low-density amorphous InGaZnO₄ (5.24 g/cm³), O atom (bonded to 1 In, 1 Ga and 2 Zn; 2.87 Å from the defect) at an O vacancy (charge +2; the missing O was bonded to 1 In, 1 Ga and 2 Zn; nearest metals In at 2.3 Å, Zn at 2.4 Å, Zn at 2.5 Å, Ga at 2.8 Å and Zn at 3.4 Å) by HSE06 on r2SCAN geometries (remark: such values missed their lab check; a learned potential made the glass) → electric quadrupole coupling constant C_Q of the O-17 nucleus 3.37 MHz
amorphous oxide of In and Ga in the atomic ratio 1:1, O atom (bonded to 4 In; 3.66 Å from the defect) at an O vacancy holding two H (charge +2; as one H on metal and a hydroxyl; the missing O was bonded to 2 In and 1 Ga; nearest metals Ga at 1.9 Å, In at 2.3 Å, In at 2.3 Å, Ga at 3.6 Å and In at 3.7 Å) by LAK on r2SCAN geometries (remark: such values missed their lab check; a learned potential made the glass) → electric quadrupole coupling constant C_Q of the O-17 nucleus -3.04 MHz
amorphous oxide of In and Ga in the atomic ratio 1:5, O atom (bonded to 1 In and 2 Ga at 1.85 to 2.11 Å) (the higher in coupling of 2 such), melt-quench model no. 2, without defects by r2SCAN (remark: such values missed their lab check; a learned potential made the glass) → electric quadrupole coupling constant C_Q of the O-17 nucleus 5.17 MHz, ηQ 0.43
amorphous In-Ga-Zn-O (In:Ga:Zn = 10:1:1), O atom (bonded to 3 In and 1 Ga; 2.92 Å from the defect) at an O vacancy holding one H (charge +1; as H on metal; the missing O was bonded to 4 In; nearest metals In at 2.0 Å, In at 2.3 Å, In at 2.6 Å, In at 2.7 Å and Ga at 3.4 Å) by r2SCAN (remark: such values missed their lab check; a learned potential made the glass; the sign means little, as η is near 1) → electric quadrupole coupling constant C_Q of the O-17 nucleus 0.56 MHz, ηQ 0.98
amorphous In-Ga-Zn-O (In:Ga:Zn = 5:1:3), O atom (bonded to 1 Ga and 2 Zn at 1.82 to 2.00 Å), melt-quench model no. 4, without defects by r2SCAN (remark: such values missed their lab check; a learned potential made the glass) → electric quadrupole coupling constant C_Q of the O-17 nucleus 4.46 MHz, ηQ 0.76
amorphous In-Ga-Zn-O (In:Ga:Zn = 1:3:6), O atom (bonded to 1 Ga and 3 Zn at 1.90 to 2.02 Å), melt-quench model no. 4, without defects by HSE06 on r2SCAN geometries (remark: such values missed their lab check; a learned potential made the glass) → electric quadrupole coupling constant C_Q of the O-17 nucleus -2.54 MHz
amorphous In-Ga-Zn-O (In:Ga:Zn = 2:1:2), O atom (bonded to 3 In and 1 Zn at 1.92 to 2.27 Å), melt-quench model no. 4, without defects by LAK on r2SCAN geometries (remark: such values missed their lab check; a learned potential made the glass) → electric quadrupole coupling constant C_Q of the O-17 nucleus 1.26 MHz
amorphous In-Ga-Zn-O (In:Ga:Zn = 2:2:1), O atom (bonded to 2 Ga and 1 Zn at 1.82 to 1.95 Å), melt-quench model no. 5, without defects by HSE06 on r2SCAN geometries (remark: such values missed their lab check; a learned potential made the glass) → electric quadrupole coupling constant C_Q of the O-17 nucleus 5.73 MHz
amorphous In-Ga-Zn-O (In:Ga:Zn = 2:1:1), O atom (bonded to 3 Ga; to 2 Ga and 1 Zn without the defect; 2.82 Å from the defect) at interstitial H (charge +1; as a hydroxyl; nearest metals Ga at 2.3 Å, In at 2.4 Å, Ga at 2.5 Å, Ga at 2.8 Å and In at 3.0 Å) by HSE06 on r2SCAN geometries (remark: such values missed their lab check; a learned potential made the glass) → electric quadrupole coupling constant C_Q of the O-17 nucleus 5.08 MHz